Computed values

We ran r2SCAN meta-GGA on Ca<sub>2</sub>MnAg<sub>3</sub>Ge<sub>4</sub> (No. 21) and found that its Mn–neighbour distance averaged over the 4 closest atoms is 2.557 Å.